Computed values

Calculations on Hf3Zr2NbN6 in C2/m with DFT-r2SCAN yield a calculated bandgap of 0.00 eV.
With r2SCAN+rVV10, we obtain for PbGeTeSe in R3m a volume of 28.4 Å³/atom.
With DFT-r2SCAN, we obtain for Er3Co2Ge4 in C2/m a bulk modulus K of 103 GPa.
Calculations on MgNb2O4 in Pnnm with r2SCAN, quasi-harmonic to first order yield a direction-averaged linear expansion coefficient αL(300 K) computed with the r2SCAN functional of 6.6 ppm/°C, a mean αL (r²SCAN, 300–1000 K) of 8.1 ppm/°C, a r2SCAN-calculated mean Grüneisen constant at 300 K of 1.23 and an isochoric temperature derivative of pressure at 300 K from r2SCAN of 3.31 MPa/K.
Calculations on Ta6Nb4O7 in P4/mmm with DFT-PBEsol yield a shear elastic modulus of 113 GPa and an E of 296 GPa.
With DFT-r2SCAN, we obtain for LiMgScWN4 in Pc (remark: without LO-TO splitting) a highest-frequency Γ mode without LO–TO splitting of 884 cm⁻¹.
Calculations on Na4Li2Fe3(PO4)4 in P-1 with r2SCAN+U yield a calculated bandgap of 3.36 eV.
Calculations on ErWB4 in Pbam with DFT-r2SCAN (remark: without scattering by electrons; metallic, and in good metals electrons carry most of the heat; the lattice part leaves out scattering by electrons, so may be too high) yield a κL along a at 300 K (BTE, r2SCAN) of 37.05 W/(m·K), a lattice thermal conductivity along the b axis at 300 K (BTE, r2SCAN) of 27.82 W/(m·K), a κL,c(300 K) from DFT (r2SCAN) + phonon BTE of 45.14 W/(m·K), a r2SCAN-BTE orientationally averaged lattice thermal conductivity at 300 K in the isotopically pure limit of 39.51 W/(m·K) and a lattice contribution to the thermal conductivity at 300 K, maximized over direction (Boltzmann equation, r2SCAN functional) of 45.14 W/(m·K).
Experimentally, WO3 (monoclinic, P21/c) has a formation enthalpy of -842.7 kJ/mol (298 K). Calculations on tungsten(VI) oxide (WO3) in P63/mcm with DFT-r2SCAN yield a formation energy from the elements of -2.30 eV/atom.
Experimentally, As2S3 (amorphous) has a bulk modulus of 13 GPa. With r2SCAN+rVV10, we obtain for arsenic(III) sulfide (As2S3) in Pna21 a bulk modulus K of 16 GPa.
With r2SCAN+U, we obtain for LiAg3Ni2O6 in C2/m a net magnetic moment μ of 0.00 μB per atom.
With r2SCAN+rVV10, we obtain for AgRhSe2 in R3m a net magnetic moment μ of 0.00 μB per atom.
Calculations on Mg2Ni4SnSb in P4/mmm with DFT-r2SCAN yield a formation energy from the elements of -0.22 eV/atom.
Calculations on Ca6Mg(CO3)7 in R-3 with DFT-r2SCAN yield a net magnetic moment μ of 0.00 μB per atom.
Calculations on Nd3Ni2TaO9 in P21/c with r2SCAN+U yield a signed distance to the hull of all other phases (positive above) of 7 meV per atom.
With DFT-r2SCAN, we obtain for CaAlO(BO3) in Pccn (remark: without LO-TO splitting) a highest-frequency Γ mode without LO–TO splitting of 1400 cm⁻¹.
Calculations on YTh3C2As2 in R-3m with DFT-r2SCAN yield a ρ of 8.85 g/cm³, a crystal binding energy relative to isolated atoms of 6.42 eV/atom and a DOS at EF of 0.201 per eV per atom.
Calculations on Ba2SnWO6 in R-3 with DFT-r2SCAN yield a volume of 15.8 Å³/atom.
Calculations on RhIr2 in Pnma with time-dependent r2SCAN yield a main EELS peak energy (TDDFT) of 34.1 eV.
Calculations on Rh2P in Fm-3m with DFT-r2SCAN yield a spin polarization of the current (negative for minority spin) of 0.00 %, a smallest principal plasma frequency of 6.88 eV, a largest principal plasma frequency of 6.88 eV, a resistivity–MFP product of 9.6 10⁻¹⁶ Ω m², a ρλ figure of merit along the optimum axis of 9.6 10⁻¹⁶ Ω m² and a resistivity–mean free path product along the least favorable axis of 9.6 10⁻¹⁶ Ω m².
Calculations on Mg10N in P-3m1 with DFT-r2SCAN yield a shear elastic modulus of 28 GPa and an E of 70 GPa.
Calculations on Ca3BeAl6O13 in R3m with DFT-r2SCAN yield a bulk modulus K of 103 GPa.
Calculations on 2H-barium nickelate (temperature: 600, bands: hse06, carriers: electrons, doping: 19) with strained cells' stresses (r2SCAN+U) yield a longitudinal modulus used as AMSET input of 138 GPa.
Calculations on HgSnSe2 in P3m1 with r2SCAN+rVV10 yield a volume of 28.3 Å³/atom.